Rb2TeO3 (P321) by DFT-r2SCAN -> low-frequency dielectric constant 7
ZnGePAs (I2_12_12_1) by DFT-PBEsol -> calculated smallest valence-to-conduction band gap at the same k-point 0.766 eV
CuTa (Pnma) by rev-vdW-DF2 -> volume 15 A^3/atom
Al2In2NP3 (Pmm2) by DFT-HSE06 -> volume 20 A^3/atom
AlV2 (Cmcm), (010)-plane biaxial strain: +1% by GAM -> mean density of states in a window of roughly ±0.2 eV centred on EF 0.978 states/eV per atom, strain energy per atom 1.363 meV per atom, ⟨σ∥⟩ (tension positive) 1.574 GPa
IrLiNa2Br6 (P-3m1) by DFT-HSE06 -> calculated band gap 3.1 eV
Sc2C (I4_1/amd) by DFT-PBEsol (remark: doubtful) -> ρab (phonon-limited, 300 K) 60.13 μΩ cm, phonon-induced electrical resistivity in the c direction at 300 K 75.73 μΩ cm, electron-phonon coupling constant λ 0.190, electron mean free path (EMFP) at 300 K 3.980 nm
GaZnTiIn (Pmmm) by vdW-DF-cx -> volume 17 A^3/atom